S substituting for Co at the coincidence interface of B20 CoSi(001) with Ru(0001), one solute atom per 0.96 nm², matched at 5:15 surface cells, rotated by 11.6°, Ru strained by 2.5% and -1.4% by r2SCAN meta-GGA (remark: not checked against measurements; an idealized interface, with no sites tried inside the Ru; the host has moments that may be an artifact; the interface was relaxed in a higher electronic state; the conductor would break within itself first) → free-surface segregation energy from a substitutional site in bulk CoSi (negative if bound) (solute on the Ru fracture surface) -6.98 eV